First-principles data

Crystal & Space group & System & Functional & Remark & Result \\
\hline
Al3 O8 Sc1 Zn2 & R-3m, no. 166 & - & MACE-MPA-0 (machine-learned potential) & - & polycrystalline shear modulus in the Voigt-Reuss-Hill approximation 86.16 GPa; E$_{VRH}$ 222.9 GPa; elastic stiffness coefficient c$_{11}$ 300.6 GPa; elastic stiffness coefficient c$_{12}$ 114.3 GPa; elastic stiffness coefficient c$_{13}$ 105.9 GPa; elastic stiffness coefficient c$_{33}$ 370.0 GPa \\
Co2 Pt3 Si10 & I4/mmm, no. 139 & - & SevenNet-l3i5 (machine-learned potential) & - & polycrystalline shear modulus in the Voigt-Reuss-Hill approximation 22.64 GPa; E$_{VRH}$ 64.70 GPa; elastic stiffness coefficient c$_{11}$ 202.9 GPa; elastic stiffness coefficient c$_{12}$ 102.4 GPa; elastic stiffness coefficient c$_{13}$ 144.2 GPa; elastic stiffness coefficient c$_{33}$ 178.5 GPa \\
2H-WTe$_2$ & - & - & LDA & - & volume 24 Å³ per atom \\
Mg3Zn2O5 & R-3m & - & r2SCAN+rVV10 & - & E$_{form}$ -2.4 eV atom⁻¹ \\
C1 Ge2 Pb1 Si2 & P3m1, no. 156 & at the lattice parameters of SnSi$_2$CGe$_2$ & PBEsol & - & electronic density of states near the Fermi level (within about 0.4 eV) 0.202 states/eV per atom \\
Fe1 Na1 O2 & R-3m, no. 166 & spin-polarized, FM & rev-vdW-DF2 & - & total magnetic moment per atom 0.2 μ_B/atom \\
Cd1 H4 Pb1 & P4/mmm, no. 123 & - & LDA & - & volume 12 Å³ per atom \\
Al1 B2 In1 N4 & Pm, no. 6 & (010) in-plane biaxial strain of +1% & PBE & - & volume 11 Å³ per atom \\
Ag3 Cu3 Sn2 & Pm, no. 6 & - & PBE & - & frequency of the lowest Γ-point optical mode (negative values denote imaginary frequencies) 73.33 cm-1 \\
In1 P1 Pt2 Y1 & P4/nmm, no. 129 & at 15 gigapascals & LDA+SOC & - & electronic density of states near the Fermi level (within about 0.2 eV) 0.491 states/eV per atom \\
S2 Sn1 & - & sheet & HSEsol & - & conduction band minimum below the vacuum level 5.0 eV \\
S7 Se1 Sn2 W2 & Pm, no. 6 & - & PBE+D3(BJ) & - & electronic density of states near the Fermi level (within about 0.4 eV) 0.342 states/eV per atom \\
Nb1 Se4 Y1 & P-4m2, no. 115 & - & MACE-MPA-0 (machine-learned potential) & doubtful & volume 24 Å³ per atom \\
ordered TiGa$_{0.5}$Al$_{0.5}$ & Cmmm, no. 65 & - & LDA & - & volume 15 Å³ per atom \\
SiGe & R-3m & +2% biaxial strain in the (0001) plane & Tersoff (force field) & - & frequency of the lowest Γ-point optical mode (negative values denote imaginary frequencies) 137.5 cm-1 \\
SnSiC2 & P3m1 & - & PET-OMAD-S (machine-learned potential) & - & elastic stiffness coefficient c$_{44}$ 88.84 GPa \\